Calculated properties

Compound	Space group	System	Theory	Average volume per atom [Å^3/atom]
Mg6SSe5	P3m1	-	GGA-PBE	26.2
Hf2ZrTiO8	I-42m	+2% uniaxial strain along [110]	r²SCAN	10.9